DFT results

Calculations on hexagonal AuGeLa (P6$_3$mc) (-1.5% biaxial strain in the (0001) plane) with GGA-PBEsol yield a Drude plasma energy (mean over directions) of 1.774 eV, a Drude plasma energy (in the basal plane) of 2.007 eV, a Drude plasma energy (along c) of 1.178 eV, a resistivity times mean free path, ρλ (mean over directions) of 60.41 10⁻¹⁶ Ω m², a resistivity times mean free path, ρλ (in the basal plane) of 49.28 10⁻¹⁶ Ω m² and a resistivity times mean free path, ρλ (along c) of 110.1 10⁻¹⁶ Ω m².

With rev-vdW-DF2, we obtain for RhMg (Pm-3m) (on the lattice of RhAl) a Drude plasma energy (mean over directions) of 7.564 eV and a resistivity times mean free path, ρλ (mean over directions) of 7.232 10⁻¹⁶ Ω m².

Calculations on cubic AgCoCuMo (F-43m) with GGA-PBEsol yield a Drude plasma energy (mean over directions) of 3.216 eV, a resistivity times mean free path, ρλ (mean over directions) of 10.95 10⁻¹⁶ Ω m² and a Poisson's ratio (Hill average) of 0.416.

Calculations on B2 AlIr (Pm-3m) (at 4 GPa) with r²SCAN yield a Drude plasma energy (mean over directions) of 4.356 eV and a resistivity times mean free path, ρλ (mean over directions) of 24.23 10⁻¹⁶ Ω m².